{"compound": "the reaction Ru(CH2CHCH2)2(cod)* + O* → Ru(CH2CHCH2)(CH2CHCH)(cod)* + OH* on Ru(0001) precovered with 7.5 O per nm²", "system": "1.59 nm² cell, cod: 1,5-cyclooctadiene", "method": "RPBE//rev-vdW-DF2", "transition-state energy relative to the separately adsorbed reactants [eV]": 1.39}
{"compound": "the reaction CH3C(O)CHCCCH* + O* → CH2C(O)CHCCCH* + OH* on Rh(100)", "method": "r2SCAN+rVV10//rev-vdW-DF2", "remark": "the same calculation in rev-vdW-DF2 missed its lab check", "transition-state energy relative to the separately adsorbed reactants [eV]": 0.89}